Calculated properties

[PET-OMat-S (machine-learned potential)] Ni3Pt2Si4 (space group P3m1, #156): volume per atom = 14.2 A^3/atom
[r²SCAN] Ba3Ge3Pb2SnSr3 (space group C2, #5): lattice parameter a = 10.31 Å, b = 12.24 Å, c lattice constant = 6.790 Å, density = 5.645 g/cm³, nearest-neighbor distance averaged over all atoms = 3.159 Å, conventional-cell β = 101.7 degrees
[HSE06] Y2SiWO8 (space group I-4): volume per atom = 11.6 A^3/atom
[r2SCAN+rVV10+SOC] As2HfPb2Zr3 (space group P-3m1, #164), P-3m1 ordering, 0% unlike pairs: theoretical VBM–CBM gap = 0.00 eV